* amorphous InGaZnO4 with a low mass density of 5.24 g cm⁻³, Zn atom (neighbours O at 1.92, 1.92, 2.04 and 2.22 Å; nearest metal Zn at 2.95 Å), no defects, quench #2: HSE06 ΔSCF on r²SCAN geometries (remark: not checked against measurements; a learned potential made the glass) Zn 2p core-level binding energy shift relative to the Zn average in the defect-free film 0.11 eV